Computed values

1. B2 LaZn: r²SCAN states at the Fermi level 0.98 per eV per atom
2. triclinic Rb2TlCu2Cl6 [P-1]: r²SCAN+U+rVV10 states at the Fermi level 0.23 per eV per atom